Simulation summary

DFT-PBEsol gives the (110) facet of PdSc2Zr (space group No. 123) (9.3 Å thick film) a vacuum work function of 3.6 eV.

GW (G0W0@r²SCAN) gives magnesium indium selenide (MgIn2Se4) (space group No. 227) a computed largest eigenvalue gap in the neighborhood of the Fermi level of 1.913 eV and a computed ε(lowest unoccupied) − ε(highest occupied) of 1.913 eV.

vdW-DF3-opt2 gives arsenic at the sulfur position (AsS) (4-fold site) in a sheet of HRhS2 (1 of 16 replaced) (remark: doubtful) a vacuum work function of 5.5 eV.

PET-OMat-S (machine-learned potential) gives Pt4Sc5Zn (space group No. 123) a wavenumber of the lowest-lying optical phonon at the Brillouin zone centre (negative if imaginary) of 43.87 cm-1.